Simulation summary

amorphous 1:1:2 indium-gallium-zinc oxide, O atom (neighbours Zn at 1.82 Å (which has 4 O), Zn at 1.91 Å (4 O), In at 2.14 Å (6 O)), pristine structure from quench run 8, 1 eV line broadening, absolute energy scale set by the measured peak of ZnO | r2SCAN with half a core hole (remark: such values missed their lab check; a learned potential made the glass) | oxygen K-edge XAS onset (0.25 Mb cross-section threshold) 531.51 eV | O K-edge absorption centroid position in the 528–548 eV window 538.77 eV | 1st peak energy in O K-XANES (of 4 peaks) 533.1 eV | O K-edge absorption peak energy (2nd of 4 peaks) 536.8 eV | oxygen K-edge NEXAFS peak position (3rd peak out of 4) 539.9 eV | 4th peak energy in O K-XANES (of 4 peaks) 546.9 eV
amorphous oxide of Ga and Zn in the atomic ratio 1:1, O atom (neighbours Ga at 1.85 Å (which has 4 O), Ga at 1.96 Å (5 O), Zn at 2.01 Å (4 O), Ga at 2.18 Å (5 O)), pristine structure from quench run 5, 1 eV line broadening, absolute energy scale set by the measured peak of ZnO | LAK with a full core hole on r2SCAN geometries (remark: such values missed their lab check; a learned potential made the glass) | oxygen K-edge XAS onset (0.25 Mb cross-section threshold) 532.62 eV | O K-edge absorption centroid position in the 528–548 eV window 538.80 eV | 1st peak energy in O K-XANES (of 2 peaks) 534.9 eV | O K-edge absorption peak energy (2nd of 2 peaks) 540.0 eV
amorphous In-Ga-Zn oxide (In:Ga:Zn = 4:1:1), O atom (neighbours Zn at 1.97 Å (which has 4 O), In at 2.10 Å (6 O), In at 2.11 Å (6 O), In at 2.39 Å (6 O)), defect-free, quenched sample 7, rearranged to a lower form, 1 eV broadening, energy scale calibrated to ZnO's measured peak | r2SCAN with half a core hole (remark: such values missed their lab check; a learned potential made the glass) | oxygen K-edge XAS onset (0.25 Mb cross-section threshold) 531.37 eV | O K-edge absorption centroid position in the 528–548 eV window 538.71 eV | 1st peak energy in O K-XANES (of 2 peaks) 533.1 eV | O K-edge absorption peak energy (2nd of 2 peaks) 541.2 eV
amorphous oxide of In and Zn in the atomic ratio 5:1, O atom (neighbours In at 2.07 Å (which has 5 O), In at 2.09 Å (5 O), In at 2.12 Å (5 O)), pristine structure from quench run 7, 1 eV line broadening, absolute energy scale set by the measured peak of ZnO | r2SCAN with half a core hole (remark: such values missed their lab check; a learned potential made the glass) | oxygen K-edge XAS onset (0.25 Mb cross-section threshold) 531.08 eV | O K-edge absorption centroid position in the 528–548 eV window 538.12 eV | 1st peak energy in O K-XANES (of 3 peaks) 535.4 eV | O K-edge absorption peak energy (2nd of 3 peaks) 537.4 eV | oxygen K-edge NEXAFS peak position (3rd peak out of 3) 540.8 eV
amorphous 3:2:1 indium-gallium-zinc oxide, O atom (of a hydroxyl; neighbours Ga at 2.04 Å (which has 5 O), Zn at 2.19 Å (5 O), In at 2.21 Å (7 O); H at 0.974 Å; 0.97 Å from the defect) at interstitial H (charge +1; as a hydroxyl; nearest metals Zn at 2.3 Å, Ga at 2.4 Å, In at 2.6 Å, Ga at 3.0 Å and In at 3.0 Å), broadened by 1 eV, energy scale aligned to the experimental peak of ZnO | r2SCAN with half a core hole (remark: such values missed their lab check; a learned potential made the glass) | oxygen K-edge XAS onset (0.25 Mb cross-section threshold) 533.71 eV | O K-edge absorption centroid position in the 528–548 eV window 540.23 eV | 1st peak energy in O K-XANES (of 3 peaks) 536.7 eV | O K-edge absorption peak energy (2nd of 3 peaks) 539.0 eV | oxygen K-edge NEXAFS peak position (3rd peak out of 3) 542.0 eV
amorphous oxide of Ga and Zn in the atomic ratio 1:5, O atom (of those within 4 Å) whose 1s level changes most at an O vacancy (charge +2) | r2SCAN with a full core hole (remark: such values missed their lab check; a learned potential made the glass; some sites include a lasting rearrangement of the glass) | onset energy E_onset of the O K absorption edge at 0.25 Mb (average of 29 site values, 1 eV broadening, calibrated against the measured ZnO peak) 531.90 eV | photon energy at which the O K-edge absorption cross-section rises to 0.25 Mb (lowest of 29 sites, 1 eV broadening, calibrated on the experimental ZnO peak) 530.92 eV | max E_onset of the O K edge (29 sites, σ_abs = 0.25 Mb, broadening 1 eV, aligned to exp. ZnO peak) 532.67 eV | SD (1σ) of the O K-edge XANES onset energy over 29 sites 0.43 eV | mean O K-edge onset energy of the 5 sites coordinated by 1 Ga and 2 Zn (at a cross section of 0.25 Mb, 1 eV broadening, aligned to the experimental ZnO peak) 531.64 eV | mean O K-edge onset energy of the 12 sites coordinated by 1 Ga and 3 Zn (at a cross section of 0.25 Mb, 1 eV broadening, aligned to the experimental ZnO peak) 532.08 eV
amorphous 2:1:1 indium-gallium-zinc oxide, O atom (of a hydroxyl; neighbours Zn at 2.00 Å (which has 5 O), In at 2.18 Å (6 O), In at 2.25 Å (6 O); H at 1.007 Å; 1.01 Å from the defect) at interstitial H (charge +1; as a hydroxyl; nearest metals Ga at 2.4 Å, In at 2.5 Å, Zn at 2.6 Å, In at 2.6 Å and Zn at 3.0 Å), broadened by 1 eV, energy scale aligned to the experimental peak of ZnO | LAK with a full core hole on r2SCAN geometries (remark: such values missed their lab check; a learned potential made the glass) | oxygen K-edge XAS onset (0.25 Mb cross-section threshold) 533.61 eV | O K-edge absorption centroid position in the 528–548 eV window 539.60 eV | photon energy at the only peak of the oxygen K-edge X-ray absorption spectrum 539.2 eV
amorphous Ga-Zn oxide (Ga:Zn = 1:2), O atom (neighbours Ga at 1.83 Å (which has 4 O), Zn at 2.03 Å (4 O), Zn at 2.03 Å (4 O), Zn at 2.11 Å (5 O)), defect-free, quenched sample 3, 1 eV broadening, energy scale calibrated to ZnO's measured peak | r2SCAN with half a core hole (remark: such values missed their lab check; a learned potential made the glass) | oxygen K-edge XAS onset (0.25 Mb cross-section threshold) 532.33 eV | O K-edge absorption centroid position in the 528–548 eV window 538.94 eV | 1st peak energy in O K-XANES (of 2 peaks) 536.0 eV | O K-edge absorption peak energy (2nd of 2 peaks) 543.6 eV
glassy Ga2O3, O atom (neighbours Ga at 1.85 Å (which has 4 O), Ga at 1.87 Å (4 O), Ga at 1.93 Å (4 O)), pristine structure from quench run 6, 1 eV line broadening, absolute energy scale set by the measured peak of ZnO | LAK with a full core hole on r2SCAN geometries (remark: such values missed their lab check; a learned potential made the glass) | oxygen K-edge XAS onset (0.25 Mb cross-section threshold) 533.13 eV | O K-edge absorption centroid position in the 528–548 eV window 538.74 eV | 1st peak energy in O K-XANES (of 3 peaks) 534.5 eV | O K-edge absorption peak energy (2nd of 3 peaks) 537.0 eV | oxygen K-edge NEXAFS peak position (3rd peak out of 3) 543.0 eV
amorphous oxide of In and Ga in the atomic ratio 1:5, O atom (of a hydroxyl; neighbours Ga at 1.86 Å (which has 5 O), In at 2.26 Å (6 O); H at 0.982 Å; 0.98 Å from the defect) at interstitial H (charge +1; as a hydroxyl; nearest metals Ga at 2.3 Å, Ga at 2.5 Å, Ga at 2.7 Å, In at 2.9 Å and In at 3.1 Å), broadened by 1 eV, energy scale aligned to the experimental peak of ZnO | LAK with a full core hole on r2SCAN geometries (remark: such values missed their lab check; a learned potential made the glass) | oxygen K-edge XAS onset (0.25 Mb cross-section threshold) 533.55 eV | O K-edge absorption centroid position in the 528–548 eV window 539.69 eV | photon energy at the only peak of the oxygen K-edge X-ray absorption spectrum 537.7 eV
non-crystalline InGaZnO4 formed by cooling at 3 kelvin per picosecond, O atom (neighbours Ga at 1.95 Å (which has 4 O), Ga at 2.00 Å (4 O), In at 2.07 Å (4 O), Zn at 2.11 Å (5 O); 2.44 Å from the defect) at an O vacancy (charge +2; the missing O was bonded to 2 In, 1 Ga and 1 Zn; nearest metals Zn at 2.0 Å, In at 2.4 Å, Ga at 2.6 Å, In at 2.8 Å and Zn at 3.2 Å), broadened by 1 eV, energy scale aligned to the experimental peak of ZnO | LAK with a full core hole on r2SCAN geometries (remark: such values missed their lab check; a learned potential made the glass) | oxygen K-edge XAS onset (0.25 Mb cross-section threshold) 531.84 eV | O K-edge absorption centroid position in the 528–548 eV window 538.62 eV | 1st peak energy in O K-XANES (of 2 peaks) 535.2 eV | O K-edge absorption peak energy (2nd of 2 peaks) 543.7 eV
amorphous oxide of In and Zn in the atomic ratio 1:5, O atom (of a hydroxyl; neighbours Zn at 2.06 Å (which has 4 O), Zn at 2.07 Å (4 O), Zn at 2.09 Å (4 O); H at 0.970 Å; 0.97 Å from the defect) at interstitial H (charge +1; as a hydroxyl; nearest metals Zn at 2.4 Å, Zn at 2.5 Å, Zn at 2.5 Å, Zn at 2.6 Å and Zn at 2.7 Å), broadened by 1 eV, energy scale aligned to the experimental peak of ZnO | r2SCAN with a full core hole (remark: such values missed their lab check; a learned potential made the glass; includes a lasting rearrangement of the glass) | oxygen K-edge XAS onset (0.25 Mb cross-section threshold) 533.19 eV | O K-edge absorption centroid position in the 528–548 eV window 539.18 eV | 1st peak energy in O K-XANES (of 2 peaks) 536.3 eV | O K-edge absorption peak energy (2nd of 2 peaks) 542.9 eV
amorphous 3:1:1 indium-gallium-zinc oxide, O atom (of a hydroxyl; neighbours Ga at 1.99 Å (which has 6 O), In at 2.21 Å (5 O), In at 2.51 Å (6 O); H at 0.982 Å; 0.98 Å from the defect) at interstitial H (charge +1; as a hydroxyl; nearest metals Ga at 2.4 Å, In at 2.6 Å, In at 2.7 Å, Zn at 2.8 Å and In at 3.0 Å), broadened by 1 eV, energy scale aligned to the experimental peak of ZnO | r2SCAN with half a core hole (remark: such values missed their lab check; a learned potential made the glass) | oxygen K-edge XAS onset (0.25 Mb cross-section threshold) 533.12 eV | O K-edge absorption centroid position in the 528–548 eV window 540.12 eV | 1st peak energy in O K-XANES (of 2 peaks) 537.1 eV | O K-edge absorption peak energy (2nd of 2 peaks) 540.3 eV
amorphous oxide of In and Zn in the atomic ratio 2:1, O atom (of a hydroxyl; neighbours In at 2.13 Å (which has 5 O), Zn at 2.25 Å (4 O), In at 2.28 Å (6 O); H at 1.018 Å; 1.02 Å from the defect) at interstitial H (charge +1; as a hydroxyl; nearest metals In at 2.5 Å, In at 2.6 Å, Zn at 2.7 Å, In at 2.8 Å and Zn at 2.9 Å), broadened by 1 eV, energy scale aligned to the experimental peak of ZnO | r2SCAN with a full core hole (remark: such values missed their lab check; a learned potential made the glass) | oxygen K-edge XAS onset (0.25 Mb cross-section threshold) 532.84 eV | O K-edge absorption centroid position in the 528–548 eV window 539.45 eV | 1st peak energy in O K-XANES (of 2 peaks) 534.8 eV | O K-edge absorption peak energy (2nd of 2 peaks) 539.6 eV
amorphous oxide of In and Ga in the atomic ratio 1:2, O atom (neighbours Ga at 1.84 Å (which has 4 O), In at 2.03 Å (4 O), In at 2.23 Å (4 O); 3.54 Å from the defect) at an O vacancy (charge 0; the missing O was bonded to 1 In and 2 Ga; nearest metals In at 1.6 Å, Ga at 1.7 Å, Ga at 2.4 Å, Ga at 3.2 Å and Ga at 3.7 Å), broadened by 1 eV, energy scale aligned to the experimental peak of ZnO | r2SCAN with a full core hole (remark: such values missed their lab check; a learned potential made the glass) | oxygen K-edge XAS onset (0.25 Mb cross-section threshold) 531.07 eV | O K-edge absorption centroid position in the 528–548 eV window 538.31 eV | 1st peak energy in O K-XANES (of 4 peaks) 533.2 eV | O K-edge absorption peak energy (2nd of 4 peaks) 536.7 eV | oxygen K-edge NEXAFS peak position (3rd peak out of 4) 537.9 eV | 4th peak energy in O K-XANES (of 4 peaks) 540.0 eV
amorphous In-Ga-Zn oxide (In:Ga:Zn = 2:3:1), O atom (of a hydroxyl; neighbours Ga at 2.00 Å (which has 4 O), In at 2.28 Å (5 O), Zn at 2.37 Å (5 O); H at 0.974 Å; 0.97 Å from the defect) at interstitial H (charge +1; as a hydroxyl; nearest metals Ga at 2.4 Å, Zn at 2.8 Å, In at 2.8 Å, In at 3.4 Å and In at 3.5 Å), 1 eV broadening, energy scale calibrated to ZnO's measured peak | r2SCAN with half a core hole (remark: such values missed their lab check; a learned potential made the glass) | oxygen K-edge XAS onset (0.25 Mb cross-section threshold) 533.70 eV | O K-edge absorption centroid position in the 528–548 eV window 539.73 eV | photon energy at the only peak of the oxygen K-edge X-ray absorption spectrum 538.5 eV
amorphous oxide of In and Zn in the atomic ratio 1:3, O atom (of a hydroxyl; neighbours Zn at 2.01 Å (which has 4 O), Zn at 2.01 Å (5 O), Zn at 2.04 Å (4 O); H at 0.971 Å; 0.97 Å from the defect) at interstitial H (charge +1; as a hydroxyl; nearest metals Zn at 2.2 Å, Zn at 2.3 Å, Zn at 2.5 Å, Zn at 2.7 Å and Zn at 2.7 Å), broadened by 1 eV, energy scale aligned to the experimental peak of ZnO | r2SCAN with a full core hole (remark: such values missed their lab check; a learned potential made the glass) | oxygen K-edge XAS onset (0.25 Mb cross-section threshold) 533.74 eV | O K-edge absorption centroid position in the 528–548 eV window 539.68 eV | 1st peak energy in O K-XANES (of 2 peaks) 535.9 eV | O K-edge absorption peak energy (2nd of 2 peaks) 545.5 eV
amorphous 5:1:6 indium-gallium-zinc oxide, O atom (neighbours Zn at 2.04 Å (which has 4 O), In at 2.11 Å (6 O), In at 2.30 Å (6 O), In at 2.36 Å (6 O)), pristine structure from quench run 7, 1 eV line broadening, absolute energy scale set by the measured peak of ZnO | r2SCAN with a full core hole (remark: such values missed their lab check; a learned potential made the glass) | oxygen K-edge XAS onset (0.25 Mb cross-section threshold) 531.32 eV | O K-edge absorption centroid position in the 528–548 eV window 538.15 eV | 1st peak energy in O K-XANES (of 2 peaks) 533.2 eV | O K-edge absorption peak energy (2nd of 2 peaks) 537.2 eV
amorphous 1:2:1 indium-gallium-zinc oxide, O atom (of a hydroxyl; neighbours Zn at 2.06 Å (which has 4 O), In at 2.20 Å (6 O), In at 2.32 Å (6 O); H at 0.983 Å; 0.98 Å from the defect) at interstitial H (charge +1; as a hydroxyl; nearest metals Zn at 2.4 Å, Ga at 2.4 Å, In at 2.6 Å, In at 2.6 Å and In at 2.7 Å), broadened by 1 eV, energy scale aligned to the experimental peak of ZnO | r2SCAN with half a core hole (remark: such values missed their lab check; a learned potential made the glass) | oxygen K-edge XAS onset (0.25 Mb cross-section threshold) 533.98 eV | O K-edge absorption centroid position in the 528–548 eV window 539.78 eV | photon energy at the only peak of the oxygen K-edge X-ray absorption spectrum 540.5 eV
amorphous 1:4:1 indium-gallium-zinc oxide, O atom (neighbours Ga at 1.84 Å (which has 4 O), Zn at 2.04 Å (5 O), Ga at 2.18 Å (5 O), In at 2.27 Å (6 O)), pristine structure from quench run 5, 1 eV line broadening, absolute energy scale set by the measured peak of ZnO | LAK with a full core hole on r2SCAN geometries (remark: such values missed their lab check; a learned potential made the glass) | oxygen K-edge XAS onset (0.25 Mb cross-section threshold) 532.34 eV | O K-edge absorption centroid position in the 528–548 eV window 538.35 eV | 1st peak energy in O K-XANES (of 2 peaks) 534.1 eV | O K-edge absorption peak energy (2nd of 2 peaks) 538.5 eV
amorphous 4:2:3 indium-gallium-zinc oxide, O atom (neighbours In at 2.11 Å (which has 5 O), In at 2.11 Å (5 O), In at 2.12 Å (5 O); 2.59 Å from the defect) at an O vacancy (charge +2; the missing O was bonded to 4 In; nearest metals In at 2.3 Å, In at 2.5 Å, In at 2.6 Å, Zn at 3.2 Å and In at 3.4 Å), broadened by 1 eV, energy scale aligned to the experimental peak of ZnO | r2SCAN with half a core hole (remark: such values missed their lab check; a learned potential made the glass) | oxygen K-edge XAS onset (0.25 Mb cross-section threshold) 531.09 eV | O K-edge absorption centroid position in the 528–548 eV window 538.27 eV | 1st peak energy in O K-XANES (of 3 peaks) 532.6 eV | O K-edge absorption peak energy (2nd of 3 peaks) 537.3 eV | oxygen K-edge NEXAFS peak position (3rd peak out of 3) 539.4 eV
amorphous 3:1:2 indium-gallium-zinc oxide, O atom (neighbours Zn at 1.95 Å (which has 4 O), In at 2.05 Å (5 O), In at 2.06 Å (6 O)), pristine structure from quench run 7, 1 eV line broadening, absolute energy scale set by the measured peak of ZnO | r2SCAN with half a core hole (remark: such values missed their lab check; a learned potential made the glass) | oxygen K-edge XAS onset (0.25 Mb cross-section threshold) 531.42 eV | O K-edge absorption centroid position in the 528–548 eV window 538.50 eV | 1st peak energy in O K-XANES (of 3 peaks) 533.8 eV | O K-edge absorption peak energy (2nd of 3 peaks) 536.7 eV | oxygen K-edge NEXAFS peak position (3rd peak out of 3) 542.9 eV